Computed values

1. Ti4Rb5O6F9 (C2/m): DFT-HSE06 theoretical least direct gap 4.28 eV, theoretical band gap with spin-orbit coupling 4.28 eV, density 4.15 g/cm³, energy above competing phases 34 meV/atom
2. CoTi3O7 (P-1): DFT-HSE06 theoretical least direct gap 3.17 eV